Calculated properties

At the vdW-DF2 level, CsNdO2 (R-3m) (at 8 GPa) (remark: doubtful: the cell isn't fully relaxed; without LO-TO splitting) shows a highest optical phonon frequency at Γ of 449 1/cm.

At the PBEsol level, RbO2Cl (Cmcm, No. 63) (+1% biaxial strain parallel to (001)) (remark: without LO-TO splitting) shows a highest optical phonon frequency at Γ of 823 1/cm.